First-principles data

PET-OMat-S (machine-learned potential) gives L10 PdPt (space group P4/mmm) a softest optical mode frequency at q = 0 (negative if unstable) of 137.8 cm-1.
DFT-PBE predicts that tetragonal ZrSiC2 (space group #115) has a softest optical mode frequency at q = 0 (negative if unstable) of 224.9 cm-1.
PET-MAD-S 1.6 (machine-learned potential) predicts that HfGe5N8 (space group I-4) has a softest optical mode frequency at q = 0 (negative if unstable) of 78.01 cm-1.
PET-OMat-S (machine-learned potential) gives HfSnW2N4O4 (space group Cm) a softest optical mode frequency at q = 0 (negative if unstable) of 55.46 cm-1.
AM05 gives CsCl-type SiRu (space group Pm-3m) (+0.8% biaxial strain in the (001) plane) a softest optical mode frequency at q = 0 (negative if unstable) of 239.0 cm-1.
WC gives rutile MgF2 (space group P42/mnm) a softest optical mode frequency at q = 0 (negative if unstable) of 52.16 cm-1.
MACE-MPA-0 (machine-learned potential) predicts that orthorhombic TlGaOSe (space group #25) has a softest optical mode frequency at q = 0 (negative if unstable) of 36.03 cm-1.
DFT-PBE gives rhombohedral MgPbSSe (space group #160) (-1.6% equibiaxial strain in (11-20)) a softest optical mode frequency at q = 0 (negative if unstable) of 67.10 cm-1.
PET-OMAD-S (machine-learned potential) gives trigonal Sn2SbAuS5 (space group #156) a softest optical mode frequency at q = 0 (negative if unstable) of 18.28 cm-1.
DFT-PBE predicts that trigonal AlWN2 (space group #164) has a softest optical mode frequency at q = 0 (negative if unstable) of 209.8 cm-1.
r2SCAN+rVV10 gives tetragonal TiNbC2 (space group #123) a softest optical mode frequency at q = 0 (negative if unstable) of 264.7 cm-1.
DFT-r2SCAN gives hexagonal-diamond Ge (shear strain of +3% between the [1-100] and [0001] directions) a softest optical mode frequency at q = 0 (negative if unstable) of 52.03 cm-1.
PET-OMat-S (machine-learned potential) gives La3YAl4O12 (space group Im-3m) (at 3 GPa) a softest optical mode frequency at q = 0 (negative if unstable) of -130.3 cm-1.
PET-OMat-S (machine-learned potential) predicts that orthorhombic Pb3Ge5 (space group #25) has a softest optical mode frequency at q = 0 (negative if unstable) of 25.53 cm-1.
PET-OMat-S (machine-learned potential) predicts that trigonal InAlNSb (space group #156) has a softest optical mode frequency at q = 0 (negative if unstable) of 58.66 cm-1.
PET-OMat-S+D3(BJ) (machine-learned potential) predicts that 1T-HfSe2 (space group P-3m1) (+3% shear strain between [11-20] and [0001]) has a softest optical mode frequency at q = 0 (negative if unstable) of 87.05 cm-1.
PET-OMat-S (machine-learned potential) gives trigonal ordered In0.5Ga0.5P (space group #156) a softest optical mode frequency at q = 0 (negative if unstable) of 60.06 cm-1.
PET-OMat-S (machine-learned potential) gives orthorhombic Ba2SbVO6 (space group #38) a softest optical mode frequency at q = 0 (negative if unstable) of -119.9 cm-1.
PET-MAD-S 1.6 (machine-learned potential) predicts that orthorhombic Sc2InB2N5 (space group #71) has a softest optical mode frequency at q = 0 (negative if unstable) of -614.1 cm-1.
optB88-vdW predicts that 1T-PtSe2 (space group #164) (-2% equibiaxial strain in (0001)) (remark: doubtful: it relaxed to a cell whose proportions differ from the given one's by over 8%) has a softest optical mode frequency at q = 0 (negative if unstable) of 166.7 cm-1.
DFT (LDA) predicts that rhombohedral ZnGeN2 (space group #160) has a softest optical mode frequency at q = 0 (negative if unstable) of 120.7 cm-1.
DFT-PBE gives tetragonal ordered Sr0.5Ca0.5TiO3 (space group #107) a softest optical mode frequency at q = 0 (negative if unstable) of -118.5 cm-1, an average ε∞ of 5.565, an orientationally averaged refractive index in the long-wavelength limit of 2.359 and a birefringence n∥ − n⊥ relative to the optic axis of -0.152.
DFT-PBEsol predicts that a sheet of MoTe4Br (in-plane uniaxial ε = +2%, ⊥ shortest lattice translation, other dimensions kept constant) has a softest optical mode frequency at q = 0 (negative if unstable) of 20.91 cm-1.
DFT-PBEsol gives Pb2ZrTiO6 (space group Pmm2) (+1% biaxial strain in the (001) plane) a softest optical mode frequency at q = 0 (negative if unstable) of -65.04 cm-1.
rev-vdW-DF2 gives hexagonal B2NAs (space group #187) a softest optical mode frequency at q = 0 (negative if unstable) of -273.9 cm-1.
DFT-PBEsol gives cubic Zr3Ag (space group #221) (biaxially strained by -1.5% in the (001) plane, cell otherwise fixed) a softest optical mode frequency at q = 0 (negative if unstable) of 109.1 cm-1.
SevenNet-0 (machine-learned potential) predicts that trigonal YbMg2Bi2 (space group #164) (-1.2% equibiaxial strain in (0001)) has a softest optical mode frequency at q = 0 (negative if unstable) of 49.36 cm-1.
DFT-PBEsol gives orthorhombic NaSi2N3 (space group #36) (-2.4% [010] uniaxial strain) a softest optical mode frequency at q = 0 (negative if unstable) of 203.4 cm-1, an average ε∞ of 4.197 and an orientationally averaged refractive index in the long-wavelength limit of 2.049.
r2SCAN+D3(BJ) predicts that monoclinic Sb2S3 (space group #12) has a softest optical mode frequency at q = 0 (negative if unstable) of 37.90 cm-1, an average ε∞ of 9.448 and an orientationally averaged refractive index in the long-wavelength limit of 3.074. In the lab, Sb2S3 (Pnma) shows a refractive index of 3.308 (at 1550 nm, crystalline state, ellipsometry). In the lab, Sb2S3 (phase not stated) shows an electronic permittivity of 7.2 (single crystal, in the basal plane, 90 K, far-infrared reflectivity).
DFT-PBE predicts that Ni2SSe (space group P-6m2) has a softest optical mode frequency at q = 0 (negative if unstable) of 95.67 cm-1.
PET-OMat-S (machine-learned potential) gives orthorhombic Zr2VPd3Si3 (space group #38) a softest optical mode frequency at q = 0 (negative if unstable) of 86.38 cm-1.
vdW-DF2 gives CuSbCl4 (space group P2/m) a softest optical mode frequency at q = 0 (negative if unstable) of 49.74 cm-1.